crystal	case	theory	remark	result
oxidation of the Ge–Si bond in the SiGe cluster model Ge(SiH3)2(OH)-SiH3 by ClO⁻ in water	3 extra explicit H2O, [etchant] = 1 M, multistep oxidation pathway	LC-ωPBE-D3(BJ)/SMD//B3LYP-D4	this method missed its lab check; the change with temperature is unreliable; only the oxidant's O transfer was searched, and its Cl transfer may be much faster; ωB97M-V's barriers for Ge and SiGe are far above those from measured etch rates	log10 of the Eyring rate per bond in s⁻¹ (80 °C, 1 mol/L of etchant) 2.5
the aqueous cleavage of the Si-Si bond of Si(OH)3-SiH2F (a cluster model of silicon) by F⁻	3 further explicit waters, etchant at 1 mol/L, associative path	PBE0-D3(BJ)/SMD//B3LYP-D4	this method missed its lab check; the change with temperature is unreliable	log10 of the Eyring rate per bond in s⁻¹ (80 °C, 1 mol/L of etchant) 3.6
SiH2(GeH3)–GeH3 + H2O (aqueous Si–Ge cleavage, SiGe cluster model)	no extra explicit H2O, [etchant] = 1 M, direct route, no adduct	r2SCAN-D4/SMD//B3LYP-D4	this method missed its lab check; the change with temperature is unreliable; ωB97M-V's barriers for Ge and SiGe are far above those from measured etch rates	log10 of the Eyring rate per bond in s⁻¹ (80 °C, in pure water) -11.5; log10 of the Eyring rate per bond in s⁻¹ (160 °C, in pure water) -7.8
aqueous-phase silicon–oxygen bond cleavage by HF2⁻ in hydrogen silsesquioxane modeled as the SiH(OSiH3)2–OSiH3 cluster	3 additional explicit H₂O, etchant at 1 mol L⁻¹, associative reaction path	PBE0-D3(BJ)/SMD//B3LYP-D4	this method missed its lab check; the change with temperature is unreliable	log10 of the Eyring rate per bond in s⁻¹ (80 °C, 1 mol/L of etchant) 2.8
the aqueous cleavage of the Si-O bond of Si(OH)3-OB(OH)3⁻ (a cluster model of borosilicate glass) by H2F3⁻	3 further explicit waters, etchant at 1 mol/L, associative path	ωB97M-V/C-PCM//B3LYP-D4	this method missed its lab check; the change with temperature is unreliable; continuum solvation is poor at so high a charge	log10 of the Eyring rate per bond in s⁻¹ (80 °C, 1 mol/L of etchant) 4.9
the aqueous oxidation of the Si-P bond of Si(OH)3-PH2 (a cluster model of phosphorus-doped silicon) by HO2⁻	3 further explicit waters, etchant at 1 mol/L, multistep oxidation	LC-ωPBE-D3(BJ)/SMD//B3LYP-D4	this method missed its lab check; the change with temperature is unreliable	log10 of the Eyring rate per bond in s⁻¹ (80 °C, 1 mol/L of etchant) 0.5
the aqueous oxidation of the Si-Si bond of SiH(OH)-SiH2 in the ring SiH(OH)(SiH2)5 (a cluster model of amorphous silicon) by peracetic acid	3 further explicit waters, etchant at 1 mol/L, multistep oxidation	ωB97M-V/C-PCM//B3LYP-D4	this method missed its lab check; the change with temperature is unreliable	log10 of the Eyring rate per bond in s⁻¹ (80 °C, 1 mol/L of etchant) -2.5
Ge(SiH3)(OH)2–SiH3 + H2O (aqueous Ge–Si cleavage, SiGe cluster model)	no extra explicit H2O, [etchant] = 1 M, direct route, no adduct	PBE0-D3(BJ)/SMD//B3LYP-D4	this method missed its lab check; the change with temperature is unreliable; ωB97M-V's barriers for Ge and SiGe are far above those from measured etch rates	log10 of the Eyring rate per bond in s⁻¹ (80 °C, in pure water) -14.0; log10 of the Eyring rate per bond in s⁻¹ (160 °C, in pure water) -9.8
aqueous-phase rupture of the Si–N linkage in Si(CH3)3-NHSiH3, a cluster mimicking SiCN, by OH⁻ in the presence of N(CH3)4⁺	associative route in 1 M pre-associated etchant with 3 extra explicit solvent waters	PBE0-D3(BJ)/SMD//B3LYP-D4	this method missed its lab check; the change with temperature is unreliable; ωB97M-V's Si-N barriers are far below those from measured etch rates	log10 of the Eyring rate per bond in s⁻¹ (80 °C, 1 mol/L of preassociated etchant) -2.6
Sn–N bond scission in Sn(OH)3-NHSn(OH)3 (oxidized Sn nitride surface cluster) by aqueous HF in the presence of H3O⁺	3 additional explicit water molecules, 1 M preassociated etchant, incoming ligand binds to the metal first	PBE0-D3(BJ)/SMD//B3LYP-D4	this method missed its lab check; the metal has fewer neighbors than in many solids, so may react far more easily than its film; the metal may hold too few waters; ωB97M-V's barriers on metals are below measured ones; forms with a further bridge, which can be much lower, were left out	log10 of the Eyring rate per bond in s⁻¹ (25 °C, 1 mol/L of preassociated etchant) -0.9
the aqueous oxidation of the Si-Si bond of SiH(OSiH3)2-SiH3 (a cluster model of silicon's native oxide) by H2O2 with HCl	3 further explicit waters, etchant at 1 mol/L, its parts already together, one-step oxidation	ωB97M-V/C-PCM//B3LYP-D4	this method missed its lab check; the change with temperature is unreliable	log10 of the Eyring rate per bond in s⁻¹ (80 °C, 1 mol/L of preassociated etchant) -6.8
OH⁻/N(CH3)4⁺ etching of the Si-H bond of Si(OH)3-H in water	associative route in 1 M pre-associated etchant with 3 extra explicit solvent waters	r2SCAN-D4/SMD//B3LYP-D4	this method missed its lab check; the change with temperature is unreliable; B3LYP-D4 and ωB97M-V disagree, so the saddle may be misplaced	log10 of the Eyring rate per bond in s⁻¹ (80 °C, 1 mol/L of preassociated etchant) 4.7
aqueous In(OH)2(H2O)-NH2 + HCl reaction (In–N cleavage, InN cluster model)	3 additional explicit water molecules, 1 M preassociated etchant, incoming ligand binds to the metal first	PBE0-D3(BJ)/SMD//B3LYP-D4	this method missed its lab check; the change with temperature is unreliable; the metal has fewer neighbors than in many solids, so may react far more easily than its film; the metal may hold too few waters; ωB97M-V's barriers on metals are below measured ones	log10 of the Eyring rate per bond in s⁻¹ (80 °C, 1 mol/L of preassociated etchant) 5.7
aqueous cleavage of the Sn-O bond of Sn(CH3)(OH)2-OSn(OH)2CH3 (a cluster model of a tin-oxo resist) by HF with H3O⁺	3 additional explicit water molecules, 1 M preassociated etchant, incoming ligand binds to the metal first	ωB97M-V/C-PCM//B3LYP-D4	this method missed its lab check; the change with temperature is unreliable; the metal has fewer neighbors than in many solids, so may react far more easily than its film; the metal may hold too few waters; ωB97M-V's barriers on metals are below measured ones; forms with a further bridge, which can be much lower, were left out	log10 of the Eyring rate per bond in s⁻¹ (80 °C, 1 mol/L of preassociated etchant) 7.5
Ti-O bond breaking by H2O, with assistance from NH3, in the water-solvated Ti(OH)3-OTi(OH)3 cluster model of TiO2	1 M etchant, +3 explicit H2O, hydrolytic cleavage	LC-ωPBE-D3(BJ)/SMD//B3LYP-D4	this method missed its lab check; B3LYP-D4 and ωB97M-V disagree, so the saddle may be misplaced; the metal has fewer neighbors than in many solids, so may react far more easily than its film; the metal may hold too few waters; ωB97M-V's barriers on metals are below measured ones; forms with a further bridge, which can be much lower, were left out	log10 of the Eyring rate per bond in s⁻¹ (25 °C, 1 mol/L of etchant) 6.1
Si-Ge bond oxidation in an aqueous medium with H2O2 as the oxidizing agent (SiGe represented by a SiH2(GeH3)-GeH3 cluster)	4 extra explicit waters, c(etchant) = 1 mol/L, oxidation in one step	ωB97M-V/C-PCM//B3LYP-D4	this method missed its lab check; the change with temperature is unreliable; ωB97M-V's barriers for Ge and SiGe are far above those from measured etch rates	log10 of the Eyring rate per bond in s⁻¹ (80 °C, 1 mol/L of etchant) -9.6
Ge–Ge bond-breaking reaction between water and Ge(OH)3-GeH3 (a cluster representing germanium) under aqueous conditions with NH3 as the assisting species	3 additional explicit H₂O, etchant at 1 mol L⁻¹, associative reaction path	PBE0-D3(BJ)/SMD//B3LYP-D4	this method missed its lab check; the change with temperature is unreliable; ωB97M-V's barriers for Ge and SiGe are far above those from measured etch rates	log10 of the Eyring rate per bond in s⁻¹ (80 °C, 1 mol/L of etchant) -4.0
the aqueous cleavage of the Si-H bond of SiH2(OH)-H by water	3 further explicit waters, in pure water, associative path	r2SCAN-D4/SMD//B3LYP-D4	this method missed its lab check; the change with temperature is unreliable	log10 of the Eyring rate per bond in s⁻¹ (80 °C, in pure water) -0.5; log10 of the Eyring rate per bond in s⁻¹ (160 °C, in pure water) 0.5
aqueous Sn(OH)3-OSn(OH)3 + H3PO4 reaction (Sn–O cleavage, SnO2 cluster model)	1 extra explicit water, etchant concentration 1 mol dm⁻³, route on which the metal binds the new group first	ωB97M-V/C-PCM//B3LYP-D4	this method missed its lab check; the change with temperature is unreliable; rough, as its top isn't a saddle; the metal has fewer neighbors than in many solids, so may react far more easily than its film; the metal may hold too few waters; ωB97M-V's barriers on metals are below measured ones; forms with a further bridge, which can be much lower, were left out	log10 of the Eyring rate per bond in s⁻¹ (80 °C, 1 mol/L of etchant) 2.4; log10 of the Eyring rate per bond in s⁻¹ (160 °C, 1 mol/L of etchant) 4.4
aqueous Hf-O scission with HF2⁻ as the etching species (Hf(OH)3-OHf(OH)3 cluster for HfO2)	3 additional explicit H₂O, etchant at 1 mol L⁻¹, path starting with binding of the new group at the metal center	r2SCAN-D4/SMD//B3LYP-D4	this method missed its lab check; the change with temperature is unreliable; the metal has fewer neighbors than in many solids, so may react far more easily than its film; the metal may hold too few waters; ωB97M-V's barriers on metals are below measured ones; forms with a further bridge, which can be much lower, were left out	log10 of the Eyring rate per bond in s⁻¹ (80 °C, 1 mol/L of etchant) 4.5
the aqueous cleavage of the Si-N bond of SiF3-NHSi(NH2)3 (a cluster model of silicon nitride) by F⁻	3 further explicit waters, etchant at 1 mol/L, associative path	PBE0-D3(BJ)/SMD//B3LYP-D4	this method missed its lab check; the change with temperature is unreliable; ωB97M-V's Si-N barriers are far below those from measured etch rates	log10 of the Eyring rate per bond in s⁻¹ (80 °C, 1 mol/L of etchant) 5.1
acid hydrolysis of the In–N bond in the InN cluster model In(OH)F(H2O)-NHIn(OH)2(H2O) by aqueous H3O⁺	1 M etchant, +3 explicit H2O, hydrolytic cleavage	PBE0-D3(BJ)/SMD//B3LYP-D4	this method missed its lab check; the change with temperature is unreliable; the metal has fewer neighbors than in many solids, so may react far more easily than its film; the metal may hold too few waters; ωB97M-V's barriers on metals are below measured ones; forms with a further bridge, which can be much lower, were left out	log10 of the Eyring rate per bond in s⁻¹ (80 °C, 1 mol/L of etchant) 2.0; log10 of the Eyring rate per bond in s⁻¹ (160 °C, 1 mol/L of etchant) 3.8
the aqueous cleavage of the In-N bond of InF2(H2O)-NHIn(OH)2(H2O) (a cluster model of InN) by OH⁻	3 further explicit waters, etchant at 1 mol/L, hydrolysis	PBE0-D3(BJ)/SMD//B3LYP-D4	this method missed its lab check; the change with temperature is unreliable; the metal has fewer neighbors than in many solids, so may react far more easily than its film; the metal may hold too few waters; ωB97M-V's barriers on metals are below measured ones; forms with a further bridge, which can be much lower, were left out	log10 of the Eyring rate per bond in s⁻¹ (80 °C, 1 mol/L of etchant) 3.4
the aqueous cleavage of the Si-N bond of Si(OH)3-NHSiH3 (a cluster model of silicon nitride) by HF	no further explicit waters, etchant at 1 mol/L, associative path	LC-ωPBE-D3(BJ)/SMD//B3LYP-D4	this method missed its lab check; the change with temperature is unreliable; ωB97M-V's Si-N barriers are far below those from measured etch rates	log10 of the Eyring rate per bond in s⁻¹ (80 °C, 1 mol/L of etchant) 4.6